Simulation summary

hexagonal Al3Ni2Ca (No. 191) was studied in DFT (r2SCAN), where its volume-normalized absorption cross section of a small nanosphere in water (400–700 nm) equals 24 μm²/μm³ and its volume-normalized absorption cross section of a small nanosphere in water (700–1350 nm) equals 4.8 μm²/μm³. Within DFT (r2SCAN), tetragonal GaZn3Au4Sr2 (No. 115) is found to have a volume-normalized absorption cross section of a small nanosphere in water (400–700 nm) of 20 μm²/μm³ and a volume-normalized absorption cross section of a small nanosphere in water (700–1350 nm) of 3.9 μm²/μm³. Within r2SCAN+rVV10, monoclinic GaLa4TeSe2 (No. 10) is found to have a volume-normalized absorption cross section of a small nanosphere in water (400–700 nm) of 22 μm²/μm³ and a volume-normalized absorption cross section of a small nanosphere in water (700–1350 nm) of 12 μm²/μm³. Within DFT (r2SCAN), Ni4GaGe3 (Cm) is found to have a volume-normalized absorption cross section of a small nanosphere in water (400–700 nm) of 17 μm²/μm³ and a volume-normalized absorption cross section of a small nanosphere in water (700–1350 nm) of 5.9 μm²/μm³. MgV2Ni9 (P4/mmm) was studied in DFT (r2SCAN), where its volume-normalized absorption cross section of a small nanosphere in water (400–700 nm) equals 8.8 μm²/μm³ and its volume-normalized absorption cross section of a small nanosphere in water (700–1350 nm) equals 2.1 μm²/μm³. Within DFT (r2SCAN), tetragonal Fe7Cr (No. 139) is found to have a volume-normalized absorption cross section of a small nanosphere in water (400–700 nm) of 12 μm²/μm³ and a volume-normalized absorption cross section of a small nanosphere in water (700–1350 nm) of 3.8 μm²/μm³. VCrB2 (Amm2) was studied in DFT (r2SCAN), where its volume-normalized absorption cross section of a small nanosphere in water (400–700 nm) equals 14 μm²/μm³ and its volume-normalized absorption cross section of a small nanosphere in water (700–1350 nm) equals 4.8 μm²/μm³. Within DFT (r2SCAN), trigonal Cu2UP2 (No. 164) is found to have a volume-normalized absorption cross section of a small nanosphere in water (400–700 nm) of 13 μm²/μm³ and a volume-normalized absorption cross section of a small nanosphere in water (700–1350 nm) of 3.9 μm²/μm³.